First-principles data

Q: What does r²SCAN give for intermetallic ThTcAl (No. 62)?
A: The ε1 at 633 nm is 12 and the ε2 at 633 nm is 27.